First-principles data

When Cd5Mg2Te7 [R3m, #160] is calculated with MACE-MPA-0 (machine-learned potential), the c44 is 10.06 GPa, the Hill-averaged Poisson ratio is 0.339, the polycrystalline longitudinal sound velocity is 3.131 km/s, the polycrystalline transverse sound velocity is 1.546 km/s and the elastic Debye temperature θ_D is 156.2 K. When Rh4Ir [R-3m, #166] is calculated with PET-OMat-S (machine-learned potential), the c44 is 137.7 GPa, the Hill-averaged Poisson ratio is 0.254, the polycrystalline longitudinal sound velocity is 5.744 km/s, the polycrystalline transverse sound velocity is 3.300 km/s and the elastic Debye temperature θ_D is 451.3 K. We ran PET-OMat-S (machine-learned potential) on Be2Cd3S4Te [R3m, #160] and found that its c44 is 19.50 GPa, its Hill-averaged Poisson ratio is 0.346, its polycrystalline longitudinal sound velocity is 4.317 km/s, its polycrystalline transverse sound velocity is 2.093 km/s and its elastic Debye temperature θ_D is 246.0 K. When aluminium monoselenide [P6_3mc, #186] is calculated with PET-OMat-S+D3(BJ) (machine-learned potential), the c44 is 9.17 GPa and the Hill-averaged Poisson ratio is 0.239.